Q: What does PBEsol on r2SCAN+rVV10 geometries give for rutile TiO2 with 2 Al for Ti and 1 O vacancy in 16 formula units (lowest arrangement found, (001) film at -2% biaxial strain, space group Fmm2, the ideal rutile cell's axes a ≤ b) (remark: not checked against measurements; the rutile cell can't hold a distortion that may lower it)?
A: The average BEC of Al along a is 3.92 e, the bb component of the Born effective charge tensor averaged over Al sites is 3.92 e, the site-averaged BEC of Al along c is 3.45 e, the average BEC of Ti along a is 5.66 e, the bb component of the Born effective charge tensor averaged over Ti sites is 5.66 e and the site-averaged BEC of Ti along c is 7.07 e.